Simulation summary

1. CaLu2O4 (Fd-3m): DD-r²SCANH with spin-orbit coupling computed band gap 6.73 eV
2. α-hafnium nitride bromide: HSE06 computed band gap 3.22 eV
3. Li2NiGeO4 (Pmn21): r²SCAN+U formation energy -1.93 eV/atom
4. Ac2CoTiO6 (C2/m): r²SCAN+U volume 12.8 Å³/atom
5. Sr3Mg2Cu2P4 (P-3m1): HSE06 computed least direct gap 1.65 eV
6. Ca4ZrO6 (C2/m): r²SCAN+rVV10 computed band gap 4.44 eV
7. MnBO3 (R-3): r²SCAN+U formation energy -2.33 eV/atom
8. Nb3Mo3AlSn (R3): r²SCAN formation energy -0.21 eV/atom
9. Hf5Zr4C (P-3m1): r²SCAN magnetic moment 0.00 μB/atom
10. RbBaNiO3 (C2/m): r²SCAN+U density 5.00 g/cm³, energy above competing phases 33 meV/atom
11. KAlCr2O8 (P-3m1): r²SCAN magnetic moment 0.00 μB/atom
12. YbLu2O4 (Cmcm): HSE06 band gap by HSE06 1.00 eV
13. Ti4VOs2Cu (P4/mmm): r²SCAN magnetic moment 0.23 μB/atom
14. MgMnPd2Te2 (P-4m2): r²SCAN shear modulus 21 GPa, Young's modulus 57 GPa
15. BaAl2As2 (P63/mmc): r²SCAN+rVV10 bulk modulus 59 GPa
16. sodium hexathiohypodiphosphate (Na4P2S6) (C2/m): r²SCAN+rVV10 magnetic moment 0.00 μB/atom